- trigonal CsGeSbI6 [P312, #149]: DFT (r2SCAN) (remark: without LO-TO splitting) highest Γ-point phonon frequency 161 cm-1
- tetragonal SnC [P4_2/mnm, #136], uniaxial [001] strain of +1%: DFT (PBEsol) (remark: without LO-TO splitting) highest Γ-point phonon frequency 676 cm-1